Q: What does DFT (r2SCAN) give for the (001) surface plane of Mn-Fe compound Mn3Fe (space group Immm)?
A: The E_ads(H) from r2SCAN is -0.72 eV, the CO adsorption energy (r2SCAN) is -1.98 eV and the r2SCAN adsorption energy of H relative to that of CO is 1.26 eV.

Task: estimate the DFT (r2SCAN) result for the (001) surface plane of V-Cu compound VCu2 (space group I4/mmm).
Answer: E_ads(H) from r2SCAN -0.277 eV, CO adsorption energy (r2SCAN) -1.14 eV and r2SCAN adsorption energy of H relative to that of CO 0.86 eV

Task: estimate the DFT (r2SCAN) result for the (0001) surface plane of Hf10In3Sb3 (hafnium indium antimonide) (space group P-62m).
Answer: E_ads(H) from r2SCAN -1.65 eV

Task: estimate the DFT (r2SCAN) result for the (110) surface plane of Mg2Ir5ZnB2 (magnesium iridium zinc boride) (space group P4/mbm).
Answer: E_ads(H) from r2SCAN -0.98 eV, CO adsorption energy (r2SCAN) -2.464 eV and r2SCAN adsorption energy of H relative to that of CO 1.48 eV

Task: estimate the DFT (r2SCAN) result for the (0001) surface plane of Pt-Au compound Pt3Au (space group R-3m).
Answer: E_ads(H) from r2SCAN -0.58 eV, E_ads(S) from r2SCAN -2.097 eV and E_ads(H) − E_ads(S) (r2SCAN) 1.51 eV

Task: estimate the DFT (r2SCAN) result for ordered Hf0.5Zr0.5B2 (space group Pmmm).
Answer: E_ads(H) from r2SCAN -1.05 eV, E_ads(N) from r2SCAN -1.76 eV and E_ads(H) − E_ads(N) (r2SCAN) 0.71 eV

Q: What does DFT (r2SCAN) give for the (201) surface plane of ordered Ta0.25Nb0.75C (space group Cmmm) (slab: large)?
A: The E_ads(H) from r2SCAN is 0.04 eV, the E_ads(Cl) from r2SCAN is -1.47 eV and the E_ads(H) − E_ads(Cl) (r2SCAN) is 1.51 eV.

Task: estimate the DFT (r2SCAN) result for the (112) surface plane of Ni6AlSi (nickel aluminum silicide) (space group P4/mmm).
Answer: E_ads(H) from r2SCAN -0.96 eV, E_ads(S) from r2SCAN -2.10 eV and E_ads(H) − E_ads(S) (r2SCAN) 1.14 eV

Q: What does DFT (r2SCAN) give for the (110) surface of Ti2FeRu3Rh2B2 (space group Pbam) (slab: large)?
A: The E_ads(H) from r2SCAN is -0.957 eV.

Q: What does DFT (r2SCAN) give for the (021) surface plane of hafnium digermanide (HfGe2) (space group Cmcm)?
A: The E_ads(H) from r2SCAN is -0.12 eV.

Task: estimate the DFT (r2SCAN) result for the Ti-Nb-Al compound Ti3NbAl2 (space group P-3m1).
Answer: E_ads(H) from r2SCAN -1.292 eV

Q: What does DFT (r2SCAN) give for the (100) surface plane of Ac-Ni-In compound AcNiIn (space group C2/m) (slab: large)?
A: The E_ads(H) from r2SCAN is -0.357 eV, the CO adsorption energy (r2SCAN) is -0.74 eV and the r2SCAN adsorption energy of H relative to that of CO is 0.39 eV.

Q: What does DFT (r2SCAN) give for Ti3W2MoB4 (titanium tungsten molybdenum boride) (space group Amm2) (slab: large)?
A: The E_ads(H) from r2SCAN is -1.38 eV, the OH adsorption energy (r2SCAN) is -2.474 eV and the r2SCAN adsorption energy of H relative to that of OH is 1.09 eV.

Task: estimate the DFT (r2SCAN) result for the (100) surface plane of perovskite calcium iridate (slab: large).
Answer: E_ads(H) from r2SCAN -1.28 eV, CH3 adsorption energy (r2SCAN) -0.04 eV and r2SCAN adsorption energy of H relative to that of CH3 -1.24 eV

Q: What does DFT (r2SCAN) give for the (102) surface plane of Co-Ni-Ga compound CoNiGa2 (space group P4/mmm)?
A: The E_ads(H) from r2SCAN is -0.25 eV, the CO adsorption energy (r2SCAN) is -1.892 eV and the r2SCAN adsorption energy of H relative to that of CO is 1.64 eV.

Task: estimate the DFT (r2SCAN) result for the (10-14) surface plane of Fe-Co-Ga compound Fe2Co3Ga (space group P-3m1).
Answer: E_ads(H) from r2SCAN -0.72 eV, E_ads(N) from r2SCAN -0.81 eV and E_ads(H) − E_ads(N) (r2SCAN) 0.09 eV

Task: estimate the DFT (r2SCAN) result for the (0001) surface of Hf2CSe (space group P63/mmc).
Answer: E_ads(H) from r2SCAN -1.42 eV

Task: estimate the DFT (r2SCAN) result for the (100) surface plane of Rh-Sn compound RhSn (space group P213).
Answer: E_ads(H) from r2SCAN -0.12 eV, E_ads(S) from r2SCAN -0.693 eV and E_ads(H) − E_ads(S) (r2SCAN) 0.57 eV

Q: What does DFT (r2SCAN) give for the (001) surface of CaSc4Au5 (space group P4/mmm)?
A: The E_ads(H) from r2SCAN is -0.447 eV, the CO adsorption energy (r2SCAN) is -1.27 eV and the r2SCAN adsorption energy of H relative to that of CO is 0.83 eV.

Q: What does DFT (r2SCAN) give for the (102) surface of Ru3Si (space group P4/mmm)?
A: The E_ads(H) from r2SCAN is -0.752 eV.

Task: estimate the DFT (r2SCAN) result for the (0001) surface of GdPt5Sb (space group R-3).
Answer: E_ads(H) from r2SCAN -0.49 eV, E_ads(O) from r2SCAN -0.44 eV and E_ads(H) − E_ads(O) (r2SCAN) -0.05 eV

Q: What does DFT (r2SCAN) give for Zr6ON2 (space group Pnnm)?
A: The E_ads(H) from r2SCAN is -1.434 eV.

Task: estimate the DFT (r2SCAN) result for the (11-21) surface plane of Dy-Pt-In compound DyPtIn (space group P-62m).
Answer: E_ads(H) from r2SCAN -0.576 eV, CO adsorption energy (r2SCAN) -1.32 eV and r2SCAN adsorption energy of H relative to that of CO 0.74 eV

Q: What does DFT (r2SCAN) give for the (31-1) surface plane of Y2Hf2N3 (yttrium hafnium nitride) (space group C2/m)?
A: The E_ads(H) from r2SCAN is -1.11 eV.